DFT results

formula  symmetry  system  theory  remark  formation energy [eV per atom]
InHBr2  I4/mcm  -  HSE06  -  -0.52
GeSe3  P21/m  -  SCAN  doubtful: it includes the strain energy of another functional's geometry  -0.03
C11H20N2S3  P1  -  rVV10  -  -0.15
Ti2Cu4Ni2B  I4/mmm  -  HSE06  -  0.07
RbKAuBr4  Pmmm  -  r2SCAN  -  -1.34
ScPbSe3  Cmc21  -  rev-vdW-DF2  -  -0.94
WMo3SSe7  P3m1  -  SG4  doubtful: it includes the strain energy of another functional's geometry  -0.69
SrCa2MoN4  Pmn21  -  HSE06  -  -1.01
PbVO3  P21/m  moments aligned ferromagnetically  r2SCAN  -  -2.15
Sc2FeVO6  R3  -  HSE06  doubtful: it includes the strain energy of another functional's geometry  -2.96
Cr3Ni  Pm-3n  -  TM  doubtful: it includes the strain energy of another functional's geometry  0.12
VWB4  Pmma  -  AM05  doubtful: it includes the strain energy of another functional's geometry  -0.48
CaYFe2O5  P4/mmm  -  PBEsol  -  -2.23
Tl4F3Br  Pmmm  -  r2SCAN  -  -1.56
LuCo  R-3m  -  LDA  doubtful: it includes the strain energy of another functional's geometry  0.22
In4Bi2SeS  I-4m2  -  SevenNet-0 (machine-learned potential)  -  -0.20